Simulation summary

[r²SCAN] lutetium orthotantalate (space group Pnc2, no. 30) (remark: doubtful: it includes the strain energy of another functional's geometry): total energy with respect to the P2/c-ordered phase = 34.64 meV per atom